Q: What does r2SCAN give for Zr$_3$Ni$_2$CuAl$_3$ (space group P$\bar{6}$2m)?
A: The electrons per atom (filled shells, Al 3p) is 2.5 and the band centre from the Fermi level (filled shells, Al 3p) is -3.10 eV.

Q: What does r2SCAN give for YMg$_4$Ga$_2$ (space group Cmmm)?
A: The electrons per atom (filled shells, Y 4d) is 2.1, the band centre from the Fermi level (filled shells, Y 4d) is -1.82 eV, the electrons per atom (filled shells, Ga 4s) is 1.3, the band centre from the Fermi level (filled shells, Ga 4s) is -6.56 eV, the electrons per atom (filled shells, Ga 4p) is 3.1 and the band centre from the Fermi level (filled shells, Ga 4p) is -2.38 eV.

Q: What does r2SCAN+U give for thortveitite-type Mn2P2O7 (space group C2/m)?
A: The electrons per atom (filled shells, Mn 3d) is 5.2, the band centre from the valence band top (filled shells, Mn 3d) is -2.04 eV, the electrons per atom (filled shells, P 3p) is 1.1, the band centre from the valence band top (filled shells, P 3p) is -6.64 eV, the electrons per atom (filled shells, O 2p) is 5.1 and the band centre from the valence band top (filled shells, O 2p) is -4.20 eV.

Task: estimate the r2SCAN+rVV10 result for CuMo$_6$Te$_6$ (space group C2/m).
Answer: electrons per atom (filled shells, Cu 3d) 9.8, band centre from the Fermi level (filled shells, Cu 3d) -2.25 eV, electrons per atom (filled shells, Mo 4d) 5.2, band centre from the Fermi level (filled shells, Mo 4d) -2.45 eV, electrons per atom (filled shells, Te 5s) 1.8 and band centre from the Fermi level (filled shells, Te 5s) -11.29 eV

Q: What does r2SCAN+rVV10 give for CsAg$_2$IBr$_2$ (space group P2$_1$/m)?
A: The electrons per atom (filled shells, Cs 5p) is 6.0, the band centre from the valence band top (filled shells, Cs 5p) is -7.25 eV, the electrons per atom (filled shells, Ag 4d) is 9.9, the band centre from the valence band top (filled shells, Ag 4d) is -2.81 eV, the electrons per atom (filled shells, I 5p) is 5.4 and the band centre from the valence band top (filled shells, I 5p) is -2.14 eV.

Q: What does r2SCAN give for Y$_3$Rh$_9$Sn$_3$Ge$_2$ (space group P$\bar{6}$2m)?
A: The electrons per atom (filled shells, Y 4d) is 2.0, the band centre from the Fermi level (filled shells, Y 4d) is -2.89 eV, the electrons per atom (filled shells, Rh 4d) is 8.4, the band centre from the Fermi level (filled shells, Rh 4d) is -2.66 eV, the electrons per atom (filled shells, Sn 5s) is 1.3 and the band centre from the Fermi level (filled shells, Sn 5s) is -8.49 eV.

Q: What does r2SCAN give for Pd5Au2Te (space group I4/mmm)?
A: The electrons per atom (filled shells, Te 5p) is 3.8 and the band centre from the Fermi level (filled shells, Te 5p) is -5.44 eV.

Task: estimate the r2SCAN result for TaNi$_2$B$_4$ (space group Immm).
Answer: electrons per atom (filled shells, Ta 5d) 4.0, band centre from the Fermi level (filled shells, Ta 5d) -4.90 eV, electrons per atom (filled shells, Ni 3d) 8.7, band centre from the Fermi level (filled shells, Ni 3d) -2.81 eV, electrons per atom (filled shells, B 2p) 2.6 and band centre from the Fermi level (filled shells, B 2p) -5.89 eV

Q: What does r2SCAN+rVV10 give for CsK$_2$LaBr$_6$ (space group R3)?
A: The electrons per atom (filled shells, Cs 5p) is 6.0, the band centre from the valence band top (filled shells, Cs 5p) is -6.25 eV, the electrons per atom (filled shells, K 3p) is 6.0, the band centre from the valence band top (filled shells, K 3p) is -11.46 eV, the electrons per atom (filled shells, La 5d) is 1.6 and the electrons per atom (filled shells, La 4f) is 0.2.

Q: What does r2SCAN+rVV10 give for SbI3Cl8 (space group P-1)?
A: The electrons per atom (filled shells, Sb 5s) is 1.3, the band centre from the valence band top (filled shells, Sb 5s) is -11.10 eV, the electrons per atom (filled shells, Sb 5p) is 2.2, the electrons per atom (filled shells, I 5p) is 4.6, the band centre from the valence band top (filled shells, I 5p) is -2.24 eV and the electrons per atom (filled shells, Cl 3p) is 5.3.

Q: What does r2SCAN give for La$_2$Zn$_4$Ga$_3$Si (space group P$\bar{4}$m2)?
A: The electrons per atom (filled shells, La 5d) is 2.4, the band centre from the Fermi level (filled shells, La 5d) is -2.52 eV, the electrons per atom (filled shells, La 4f) is 0.2, the band centre from the Fermi level (filled shells, La 4f) is -1.64 eV, the electrons per atom (filled shells, Zn 3d) is 9.9 and the band centre from the Fermi level (filled shells, Zn 3d) is -7.67 eV.

Task: estimate the r2SCAN result for MnRu$_5$Ga$_6$ (space group Immm).
Answer: electrons per atom (filled shells, Ga 4p) 2.1 and band centre from the Fermi level (filled shells, Ga 4p) -4.13 eV